{"compound": "Si0.5Ge0.5(100)-(2×1), with one H on each dimer atom, then modified (H replaced by Cl: 4.9 per nm²)", "system": "recoil ejection of Cl from the surface, kick along the outward normal to the Cl atom, which has 1 Cl-Ge bond to the surface and is outermost, 1.22 nm² cell at 0 K, one trajectory after a recoil of 3.997 eV", "method": "r²SCAN molecular dynamics", "Cl height change z(13.2 fs) − z(0) [Å]": 0.58, "Cl height change z(26.4 fs) − z(0) [Å]": 1.07, "Cl height change z(41.8 fs) − z(0) [Å]": 1.52, "Cl height change z(63.8 fs) − z(0) [Å]": 2.02, "Cl height change z(90.2 fs) − z(0) [Å]": 2.51}
{"compound": "initially bare TiN(111), ending in Ti, then modified (N replaced by 3 Cl: 1.1 per nm²)", "system": "recoil ejection of Cl from the surface, 5.44 eV Cl recoil perpendicular to and away from the surface, outermost site, 3 Cl–Ti surface bonds, cell area 0.93 nm², 0 K, one run", "method": "r²SCAN molecular dynamics", "Cl height change z(9.78 fs) − z(0) [Å]": 0.52, "Cl height change z(21.14 fs) − z(0) [Å]": 1.05, "Cl height change z(34.5 fs) − z(0) [Å]": 1.58, "Cl height change z(47.62 fs) − z(0) [Å]": 2.03, "Cl height change z(64.46 fs) − z(0) [Å]": 2.51, "Cl height change z(86.91 fs) − z(0) [Å]": 3.06}